Simulation summary

With DFT (r2SCAN), we obtain for the (001) surface of RuNb38O39 (Pmmm) a γ_surf of 1.4 J/m2.